1. In3Ag5O4 (Pm, No. 6): PBE average nearest-neighbor distance at the 2-coordinate Ag site 2.228 Å
2. InAg7O4 (C2/m): PBE average nearest-neighbor distance at the 2-coordinate Ag site 2.092 Å
3. LiAg3Al4O8 (C2, No. 5): PBEsol average nearest-neighbor distance at the 2-coordinate Ag site 2.230 Å